Simulation summary

Within r²SCAN, ZrO<sub>2</sub> (Pca2₁) doped with Sn at 6.25% of the cation sublattice ((111) film at -2% biaxial strain, one quasi-random Zr30Sn2O64 cell, single domain, axis 1 the long one and 3 along the polarization as counted from fluorite) (remark: not checked against measurements) is found to have an elastic constant C44 of 89 GPa, an elastic constant C55 of 90 GPa and an elastic constant C66 of 130 GPa.

Within HSE, polar orthorhombic (Pca21) HfO2 with Y on 9.38% of the cation sites and V on 9.38% of the cation sites (stress-free, one quasi-random Hf26Y3V3O64 cell, single domain, axis 1 the long one and 3 along the polarization as counted from fluorite) (remark: not checked against measurements; the polar phase is strongly distorted) is found to have an elastic constant C44 of 56 GPa, an elastic constant C55 of 11 GPa and an elastic constant C66 of 69 GPa.

polar orthorhombic (Pca21) HfO2 with Al on 6.25% of the cation sites and W on 3.12% of the cation sites (stress-free, one quasi-random Hf29Al2WO64 cell, single domain, axis 1 the long one and 3 along the polarization as counted from fluorite) was studied in LDA (remark: not checked against measurements), where its elastic constant C44 equals 90 GPa, its elastic constant C55 equals 89 GPa and its elastic constant C66 equals 128 GPa.

Within HSE, polar orthorhombic Hf<sub>0.5</sub>Zr<sub>0.5</sub>O<sub>2</sub> (space group Pca2_1) with 6.25% of the cations replaced by Al and 3.12% of the anions replaced by F (stress-free, one quasi-random Hf15Zr15Al2O62F2 cell, single domain, axis 1 the long one and 3 along the polarization as counted from fluorite) (remark: not checked against measurements) is found to have an elastic constant C44 of 86 GPa, an elastic constant C55 of 69 GPa and an elastic constant C66 of 109 GPa.

Within GGA-PBEsol, Pca21-phase ZrO<sub>2</sub> doped with 3.12% Y and 3.12% Gd (cation-site basis) and containing 1.56% compensating O vacancies (O-site basis) (stress-free, one quasi-random Zr30YGdO63 cell, single domain, axis 1 the long one and 3 along the polarization as counted from fluorite) (remark: not checked against measurements) is found to have an elastic constant C44 of 76 GPa, an elastic constant C55 of 73 GPa and an elastic constant C66 of 106 GPa.

Within LDA, polar o-Hf<sub>0.5</sub>Zr<sub>0.5</sub>O<sub>2</sub> co-doped on the cation sublattice with Y (3.12%) and P (3.12%) (stress-free, one quasi-random Hf15Zr15YPO64 cell, single domain, axis 1 the long one and 3 along the polarization as counted from fluorite) (remark: not checked against measurements) is found to have an elastic constant C44 of 85 GPa, an elastic constant C55 of 85 GPa and an elastic constant C66 of 121 GPa.